DFT results

gaseous V(HCOO)Cl3
functional: ωB97M-V//ωB97X-D3(BJ)
spin multiplicity of the ground state: 2

gaseous Fe(CO)3(py)⁺, cation of: tricarbonyl(pyridine)iron
functional: ωB97M-V//ωB97X-D3(BJ)
remark: a ground state's spin is unsure
ground-state spin multiplicity (2S + 1): 4

gaseous Rh(CH3O)2F4
functional: ωB97M-V//ωB97X-D3(BJ)
spin multiplicity of the ground state: 4

gaseous Ni(SiCl3)Cp
functional: ωB97M-V//ωB97X-D3(BJ)
remark: a ground state's spin is unsure
spin multiplicity of the ground state: 3

gaseous MoH3Cl
functional: ωB97M-V//ωB97X-D3(BJ)
spin multiplicity of the ground state: 3

gaseous Co(N(CH3)2)(tmeda)Cl, tmeda: tetramethylethylenediamine
functional: ωB97M-V//ωB97X-D3(BJ)
spin multiplicity of the ground state: 4

gaseous Mo(HCOO)I3
functional: ωB97M-V//ωB97X-D3(BJ)
spin multiplicity of the ground state: 3

gaseous Rh(CH3C(O)O)Cl2
functional: ωB97M-V//ωB97X-D3(BJ)
spin multiplicity of the ground state: 3

gaseous W(CO)4(py)⁺, cation of: tetracarbonyl(pyridine)tungsten
functional: ωB97M-V//ωB97X-D3(BJ)
ground-state spin multiplicity (2S + 1): 2

gaseous V(CH3CH(CH3)O)Cl3
functional: ωB97M-V//ωB97X-D3(BJ)
spin multiplicity of the ground state: 2

gaseous Fe(chd)(CO)3⁺, cation of: tricarbonyl(1,3-cyclohexadiene)iron
functional: ωB97M-V//ωB97X-D3(BJ)
ground-state spin multiplicity (2S + 1): 2